{"formula": "ZnGeSi2N4", "sg": "I-4", "case": "at a pressure of 3 GPa", "xc": "PBE", "volume [Å³ per atom]": 11.4}
{"formula": "Co3NiSi8", "sg": "C2/m", "case": "uniaxial strain ε = -1% along [100]", "xc": "LDA", "calculated band gap [eV]": 0.00}